When the initial uptake of (2,4-dimethylpentadienyl)(ethylcyclopentadienyl)ruthenium after the inhibitor aniline (100 Pa; a full layer wherever it stays) on adsorbate-free TiN(100) versus a-Si3N4 with coverages of 4.3 NH2 nm⁻² and 4.3 NH nm⁻² (precursor gas at 10 Pa) is calculated with transition-state theory on r2SCAN+rVV10 (no better than guessing on published processes) (remark: this method missed its lab check on sticking probabilities; first steps on ideal surfaces, not a film's selectivity; one patch of a glass that a learned potential made; the slab has a lower form; this approach missed its lab check on selectivity; uptake on Si3N4 may be too low; uptake on TiN(100) is rough), the log10(rate on TiN(100) / rate on Si3N4) at 250 °C is -38.2 and the log10(rate on TiN(100) / rate on Si3N4) at 350 °C is -33.0.